Calculated properties

## hexagonal Au1 Zn5 in P$\bar{6}$2m, No. 189, (10$\bar{1}$0) surface plane, thickness t = 8.2 Å
vdW-DF-C09 results
remark: doubtful
density of states within about 0.2 eV of the Fermi level: 0.313 states/eV per atom